DFT results

Task: estimate the Boltzmann equation in r2SCAN result for CuHg2BS4 in I-4.
Answer: fraction of the phonon thermal conductivity carried by interband tunneling at 300 K (r2SCAN BTE) 19.00 %, highest-to-lowest directional ratio of lattice thermal conductivity κl at 300 K obtained by solving the BTE with r2SCAN force constants 1.44, κ_lat along the lowest-conductivity axis (T = 300 K, BTE, r²SCAN) 0.60 W m⁻¹ K⁻¹, ⟨Γ/ω⟩ (phonon BTE, r2SCAN, 300 K) 5.10 % and r²SCAN-calculated mean κph at 300 K 0.78 W m⁻¹ K⁻¹

Q: What does AMSET without the carriers' screening of phonons (r2SCAN's bands fitted to HSE06's, with spin-orbit coupling) give for Y2MgSe4 spinel?
A: The POP share of the total electron scattering rate at 600 K (pure crystal) is 99 %, the AMSET peak σS² along the most favourable axis divided by σS² along the least favourable axis at equal n-type doping and 600 K is 1.0, the n-type PF_max at 600 K (AMSET, best axis) is 2.6 μW/(cm K²), the n-type electrical conductivity from AMSET at a carrier density of 10¹⁹ cm⁻³ and T = 600 K is 27 S/cm and the electron mobility at n = 10¹⁹ cm⁻³ and 600 K (AMSET) is 17 cm² V⁻¹ s⁻¹.

Task: estimate the r2SCAN+rVV10 result for SrCaZn3 in Cmcm, no. 63.
Answer: bulk modulus B0 38 GPa

Task: estimate the DFT (r2SCAN) result for the Lu2MgS4 (100) surface in Fd-3m, no. 227.
Answer: γ_surf 0.68 J/m2